Computed values

With DD-RSH-CAM, we obtain for Si<sub>i</sub> in monoclinic Al<sub>7</sub>BN<sub>8</sub> (space group Cm) (chemically ordered alloy) a nearest-neighbour Si–N distance, charge state +2 of 1.75 Å, a nearest-neighbour Si–N distance, charge state +1 of 1.76 Å, a nearest-neighbour Si–N distance, charge state 0 of 1.77 Å, a nearest-neighbour Si–N distance, charge state -1 of 1.79 Å, a nearest-neighbour Si–B distance, charge state -2 of 1.81 Å and a nearest-neighbour Si–B distance, charge state -3 of 1.78 Å.